Computed values

According to r2SCAN ΔSCF on r2SCAN+rVV10 geometries, a surface Co atom (bonded to 9 Co, and to W of the adsorbate; 0.2 Å below the adsorbate-free surface's top heavy atom) beside reacted WCl6 (split into Cl4W (on Co) and 2 × Cl (on Co)) on bare Co(0001) (coverage 1.19 per nm²) (remark: its lab check passed, but had no case like this; its calibration, in a metal, may not carry over; other products may be lower; about the mean of a spin-split line) has a Co 2p3/2 core-level binding energy relative to E_F (calibrated against one experimental peak) of 778.67 eV.